DFT results

When fluorine-modified α-Al2O3(1-102) (4.1 O/nm² of the bare surface replaced, each by 2 F) (periodic surface cell, 1.22 nm² in area) is calculated with HSE06//r2SCAN+rVV10 (remark: a rebuilt layer, which a real surface needn't reach), the ΔE_vac vs. the unmodified surface (referenced to the potential deep in the slab) is 1.66 eV.

When O-covered buckled-dimer Si0.5Ge0.5(100)-p(2×2) (19.6 O per nm², starting from the bare surface) (periodic surface cell, 1.23 nm² in area) is calculated with RPBE//r2SCAN+rVV10 (remark: a rebuilt layer, which a real surface needn't reach; one random arrangement of the alloy; r2SCAN+rVV10 missed its lab check on level shifts), the ΔE_vac vs. the unmodified surface (referenced to the potential deep in the slab) is -0.07 eV.